cubic Zr<sub>4</sub>Sb<sub>3</sub> in I-43d, No. 220
functional: r2SCAN+rVV10
E<sub>form</sub> of the lowest-energy stoichiometric antisite pair: 4.00 eV

monoclinic NiIrIn in C2/m, No. 12
functional: r2SCAN
E<sub>form</sub> of the lowest-energy stoichiometric antisite pair: 0.19 eV

trigonal CaMg<sub>2</sub>Bi<sub>2</sub> in P-3m1, No. 164
functional: r2SCAN
E<sub>form</sub> of the lowest-energy stoichiometric antisite pair: 1.37 eV

hexagonal GdHg<sub>3</sub> in P6<sub>3</sub>/mmc, No. 194
functional: r2SCAN
E<sub>form</sub> of the lowest-energy stoichiometric antisite pair: 1.70 eV

Fe5GaAl4 in Pmmm, elements: metals
functional: r2SCAN
E<sub>form</sub> of the lowest-energy stoichiometric antisite pair: -0.01 eV

HfBeBi in Cmcm
functional: r2SCAN+rVV10
E<sub>form</sub> of the lowest-energy stoichiometric antisite pair: 3.78 eV

orthorhombic Ca<sub>3</sub>TlBi<sub>2</sub> in Immm, No. 71
functional: r2SCAN+rVV10
E<sub>form</sub> of the lowest-energy stoichiometric antisite pair: 1.06 eV

cubic Ba<sub>4</sub>Sb<sub>3</sub> in I-43d, No. 220
functional: r2SCAN+rVV10
E<sub>form</sub> of the lowest-energy stoichiometric antisite pair: 0.79 eV

orthorhombic ScInTe<sub>3</sub> in Cmc2<sub>1</sub>, No. 36
functional: r2SCAN+rVV10
E<sub>form</sub> of the lowest-energy stoichiometric antisite pair: 1.01 eV

tetragonal KMgBi in P4/nmm, No. 129
functional: r2SCAN
E<sub>form</sub> of the lowest-energy stoichiometric antisite pair: 2.71 eV

orthorhombic Fe<sub>5</sub>Ir<sub>3</sub> in Cmmm, No. 65
functional: r2SCAN
E<sub>form</sub> of the lowest-energy stoichiometric antisite pair: 0.10 eV

PrMnGe in P4/nmm
functional: r2SCAN
E<sub>form</sub> of the lowest-energy stoichiometric antisite pair: 3.15 eV

rhombohedral YZrN<sub>2</sub> in R-3m, No. 166
functional: r2SCAN
E<sub>form</sub> of the lowest-energy stoichiometric antisite pair: 0.48 eV

tetragonal Zr<sub>3</sub>Si in P4<sub>2</sub>/n, No. 86
functional: r2SCAN
E<sub>form</sub> of the lowest-energy stoichiometric antisite pair: 2.98 eV

B2 ScAg in Pm-3m
functional: r2SCAN
E<sub>form</sub> of the lowest-energy stoichiometric antisite pair: 1.59 eV

orthorhombic MnIr<sub>2</sub> in Cmmm, No. 65, elements: metals
functional: r2SCAN
E<sub>form</sub> of the lowest-energy stoichiometric antisite pair: 0.32 eV

tetragonal Ag<sub>2</sub>MgSiS<sub>4</sub> in I-42m, No. 121
functional: r2SCAN
E<sub>form</sub> of the lowest-energy stoichiometric antisite pair: 0.26 eV

orthorhombic Cu<sub>2</sub>ZnIn<sub>2</sub>S<sub>5</sub> in C222<sub>1</sub>, No. 20, elements: metals
functional: r2SCAN
E<sub>form</sub> of the lowest-energy stoichiometric antisite pair: 0.26 eV

orthorhombic MoFeB in Pnma, No. 62
functional: r2SCAN
E<sub>form</sub> of the lowest-energy stoichiometric antisite pair: 1.69 eV

TmNiSb in F-43m
functional: r2SCAN
remark: another defect is cheaper
E<sub>form</sub> of the lowest-energy stoichiometric antisite pair: 7.02 eV

pyrophanite (MnTiO<sub>3</sub>) in R-3, No. 148
functional: r2SCAN+U
E<sub>form</sub> of the lowest-energy stoichiometric antisite pair: 1.40 eV

InAsO3 in R3m
functional: r2SCAN
E<sub>form</sub> of the lowest-energy stoichiometric antisite pair: 3.60 eV

In4Sb3N in P-43m
functional: r2SCAN
E<sub>form</sub> of the lowest-energy stoichiometric antisite pair: 0.98 eV

Al2SiTe in C2/m, elements: metals
functional: r2SCAN
E<sub>form</sub> of the lowest-energy stoichiometric antisite pair: 1.25 eV

In2BiSe in P4/mmm
functional: r2SCAN+rVV10
E<sub>form</sub> of the lowest-energy stoichiometric antisite pair: 0.42 eV

Cu2Sb-type MnAlGe
functional: r2SCAN
E<sub>form</sub> of the lowest-energy stoichiometric antisite pair: 0.58 eV

Mn4Fe2Ga3 in I4/mmm, elements: metals
functional: r2SCAN
E<sub>form</sub> of the lowest-energy stoichiometric antisite pair: 0.05 eV

HgCd2Te3 in P3m1, elements: metals
functional: r2SCAN
E<sub>form</sub> of the lowest-energy stoichiometric antisite pair: 0.02 eV

Ag2ZnGeS4 in I-42m
functional: r2SCAN
E<sub>form</sub> of the lowest-energy stoichiometric antisite pair: 0.42 eV

rhombohedral YNiAl<sub>4</sub>Ge<sub>2</sub> in R-3m, No. 166, elements: metals
functional: PBEsol
E<sub>form</sub> of the lowest-energy stoichiometric antisite pair: 1.58 eV

ErCuSi in P63/mmc
functional: r2SCAN
E<sub>form</sub> of the lowest-energy stoichiometric antisite pair: 1.05 eV

SrCoAl4 in Pmma
functional: r2SCAN
E<sub>form</sub> of the lowest-energy stoichiometric antisite pair: 2.12 eV